Computed values

crystal; space group; system; theory; remark; result
tungsten phosphide (WP4); C2/c, monoclinic; -; rMS-RPBEl; -; density of states within about 0.2 eV of the Fermi energy 0.093 states/eV per atom
vanadium tungsten silicide (V2WSi2); P4/mbm, tetragonal; -; TM; -; density of states within about 0.2 eV of the Fermi energy 0.769 states/eV per atom
TiBi intermetallic; P4/nmm, tetragonal; 2D sheet, 2L; r2SCAN meta-GGA; -; density of states within about 0.2 eV of the Fermi energy 0.686 states/eV per atom
Ir3Al4 intermetallic; R-3m, rhombohedral; (0001) face, 13.5 Å thin film; DFT-LDA; -; density of states within about 0.2 eV of the Fermi energy 0.440 states/eV per atom
tin copper oxide (Sn3CuO4); Amm2, orthorhombic; 2D sheet, 2L; HSE12s; -; density of states within about 0.2 eV of the Fermi energy 0.119 states/eV per atom
BaAuGa2 intermetallic; -; thin (11-20)-oriented layer, about 9 Å thick, orientation given in the ordered crystal's axes, with aluminum in place of the outermost gallium; r2SCAN meta-GGA; -; density of states within about 0.2 eV of the Fermi energy 0.523 states/eV per atom
MnFeCoNi intermetallic; P3m1, trigonal; (11-20) face, 7.3 Å thin film; BEEF-vdW; doubtful; "density of states within about 0.2 eV of the Fermi energy 1.246 states/eV per atom; near-EF spin polarization -27.74 %; maximum spin magnetic moment on a single atom 3.465 μB"
PtPd3Cu3 intermetallic; R-3, rhombohedral; (0001) face, 8.7 Å thin film; r2SCAN meta-GGA; -; density of states within about 0.2 eV of the Fermi energy 0.985 states/eV per atom